compound; symmetry; case; functional; remark; formation energy [eV]
Y4ZrN5; I4/m; neutral zirconium-on-yttrium antisite (Zr_Y), 30-atom cell, μ_i = μ_i(pure element); GGA-PBEsol; -; 0.0
Hf2Pt2AlSb; Fdd2; neutral vacant hafnium site (Va_Hf), 24-atom cell, μ_i = μ_i(pure element); AM05; doubtful: it includes the strain energy of another functional's geometry; 4.4
Au7Bi; Fm-3m; neutral gold-on-bismuth antisite (Au_Bi), Au-rich case, periodic cell with 32 atoms; r2SCAN+rVV10; -; -0.1
YScCu; P4/nmm; neutral copper-on-scandium antisite (Cu_Sc), 24-atom cell, μ_i = μ_i(pure element); PET-MAD-S 1.6 (machine-learned potential); -; 1.0